Computed values

Crystal & Space group & Case & Theory & Remark & Result \\
\hline
HfTa2NbN4 & P-6m2 & P-6m2 order with 20% unlike pairs & PBEsol & - & D$_{calc}$ 13.45 g/cc; average nearest-neighbour interatomic distance 2.196 angstrom; cell parameter a 2.982 angstrom; c lattice constant 22.11 angstrom \\
tetragonal AlNaSi & #129 & - & PBE & - & DOS near E$_F$ (about ±0.2 eV) 0.137 states/eV per atom \\
cubic Al$_2$NiRu & #225 & - & PBE & - & DOS near E$_F$ (about ±0.2 eV) 0.410 states/eV per atom; Fermi-surface average of v$_F$ 4.419 10⁵ m/s \\
tetragonal Al$_2$TiLaO$_6$ & #125 & - & r²SCAN & doubtful: it includes the strain energy of another functional's geometry & formation energy from the elements -3.18 eV/atom \\